Simulation summary

RbLuSe2 (0001) [R-3m] with a Ge2Sb2Te5 (0001) [P-3m1] overlayer by r2SCAN+rVV10 with HSE06 band edges => valence offset (film less substrate) -0.38 eV, conduction offset (film less substrate) -2.70 eV
4H-SiC(000-1)/TiC(111) heterointerface with P atoms occupying Si sites, 3.05×10¹⁴ cm⁻² by HSE06 (remark: a nearly equal site gives another shift; the Fermi level reaches a band edge; an idealized interface; the same calculation in r2SCAN failed its lab check on Si and Ge) => shift of the electron barrier (doped less clean) -0.48 eV
a-HfO2 covered by crystalline Ti3AlN4, with 2 O/nm² at the interface by r2SCAN (remark: a learned potential made the glass; this method failed its lab check) => effective work function 4.145 eV
I4/mcm FeSn2(110) on Fd-3m YRh2(111) by r2SCAN+rVV10 => work of separation 3.45 J/m², shortest distance across 2.47 Å, contact potential 1.14 eV
a-SiO2 covered by Mo3Re by r2SCAN with HSE06 band edges (remark: a learned potential made the glass; doubtful) => hole barrier 5.204 eV
a-SiZrO4 on monolayer WSe2 by r2SCAN with hybrid band edges (remark: a learned potential made the glass; this method failed its lab check) => electron barrier 1.36 eV, hole barrier 4.186 eV
InGaN2 (010) [Pmc21] [wurtzite (10-10)] covered by TaB (010) [Cmcm] by r2SCAN+rVV10 with HSE06 band edges (remark: this method failed a lab check: a barrier's change between two metals on one substrate) => electron barrier -0.11 eV, hole barrier 1.71 eV
HfO2 (11-1) [P21/c] covered by PtCoO2 (01-12) [R-3m] by r2SCAN+rVV10 with HSE06 band edges (remark: this method failed a lab check: a barrier's change between two metals on one substrate) => electron barrier 2.61 eV, hole barrier 3.05 eV
Ag (001)–MgAl2O4 (001) (spinel type) interface by r2SCAN+rVV10 with HSE06 band edges => electron barrier 2.73 eV
Sr(111) on MgO(001) (rock salt structure) by r2SCAN+rVV10 (remark: this method failed its lab check) => work of separation 0.31 J/m², work of adhesion (at most twice the metal's surface energy) 0.31 J/m², contact angle 106 degrees
YSi2 (11-20) [P6/mmm]/MoB2 (01-12) [R-3m] junction by r2SCAN+rVV10 => work of separation 3.00 J/m², shortest distance across 2.13 Å, contact potential -0.42 eV
Ta5N6 (0001) [P63/mcm]/ZrRu (111) [Pm-3m] junction by r2SCAN+rVV10 => work of separation 3.35 J/m², shortest distance across 2.21 Å, contact potential 0.85 eV
AlN (10-10)–MoP interface by r2SCAN with HSE06 band edges (remark: this method failed its lab check) => electron barrier 2.18 eV, hole barrier 3.43 eV
a-ZrO2 covered by crystalline Ta3AlN4, with 7 O/nm² at the interface by r2SCAN (remark: a learned potential made the glass) => work function of the parted electrode 6.050 eV
VB (010) [Cmcm]/Cu2MgSiS4 (010) [Pmn21] junction by r2SCAN+rVV10 => shortest distance across 2.06 Å, interface dipole -0.82 eV
LaRh2 (111) [Fd-3m]/SnNb2O6 (100) [C2/c] junction by r2SCAN+rVV10 => shortest distance across 2.34 Å, interface dipole -1.35 eV
F-43m GaSb(110) on F-43m ZnTe(110) by HSE06 => valence offset (film less substrate) 0.77 eV [experiment: the interface of GaSb with ZnTe: valence band offset 0.34 eV (GaSb's edge is the higher, (110) face, crystalline ZnTe on GaSb(110), photoemission)]
PtTe2 on AlN(000-1) by r2SCAN => interface energy 1.95 J/m²
Ba3TiS5 (001) [I4/mcm]/MgO (100) [Fm-3m] junction by r2SCAN+rVV10 => work of separation 0.43 J/m², shortest distance across 2.52 Å, interface dipole 0.35 eV
P42/mnm GeO2(110) on Ibam SiSe2(010) by r2SCAN+rVV10 with HSE06 band edges => valence offset (film less substrate) -2.87 eV, conduction offset (film less substrate) -1.77 eV
Gd on Si(110) by r2SCAN => interface energy -2.38 J/m²
two-layer HfNBr by r2SCAN+rVV10 => work of separation 0.265 J/m², shear stiffness 10.0 GPa/nm, gap between the layers' outermost nuclei 3.258 Å
amorphous Hf0.8Si0.2O1.45N0.36 on monolayer MoTe2 by r2SCAN with hybrid band edges (remark: a learned potential made the glass; this method failed its lab check) => electron barrier 1.583 eV, hole barrier 2.334 eV
MoSi2 on diamond(110) by r2SCAN => interface energy 5.03 J/m²
Sr (111)–AlN (10−10) (wurtzite type) interface by r2SCAN+rVV10 with HSE06 band edges => electron barrier 2.23 eV
monolayer GaSe supported on VN (100) by r2SCAN+rVV10 with HSE06 band edges (remark: this method failed a lab check: a barrier's change between two contacts, against spectra) => electron barrier 0.605 eV, hole barrier 2.383 eV
P63/mcm Ti5Si3(10-10) on F-43m AlSb(110) by r2SCAN+rVV10 => shortest distance across 2.47 Å, interface dipole -0.89 eV
Ru (0001)–SiC (10−10) (4H structure) interface by r2SCAN+rVV10 with HSE06 band edges => electron barrier 1.71 eV
InSe (0001) [P-6m2] covered by TmAu (110) [Pm-3m] by r2SCAN+rVV10 with HSE06 band edges (remark: this method failed a lab check: a barrier's change between two metals on one substrate; 4f levels left out) => electron barrier 0.95 eV, hole barrier 0.15 eV
Sn-doped TiSi(111)/Si(001) interface (Sn on Si site), 1.12×10¹⁴ cm⁻² by r2SCAN (remark: an idealized interface; this method failed its lab check) => segregation energy (from the interior of Si) -0.54 eV, segregation energy (from the interior of TiSi) -1.79 eV, partition energy (inside TiSi less inside Si) 1.25 eV, shift of the electron barrier (doped less clean) -0.01 eV
GaSb (110)–Y interface by r2SCAN => interface energy -2.79 J/m²
H-terminated diamond (111)–WSi2 interface by r2SCAN with HSE06 band edges (remark: this method failed its lab check) => electron barrier 4.80 eV, hole barrier 0.50 eV